Calculated properties

hexagonal perovskite rubidium cobalt trichloride(11-20) surface, 10.4-Å-thick slab / DFT (PBEsol) / γ<sub>surf</sub>: 0.17 J/m²
HgNa<sub>2</sub>F<sub>4</sub>(0 0 1) surface [C2/m], 5.1-Å-thick slab / vdW-DF3-opt2 (remark: doubtful: it includes the strain energy of another functional's geometry) / γ<sub>surf</sub>: 0.32 J/m²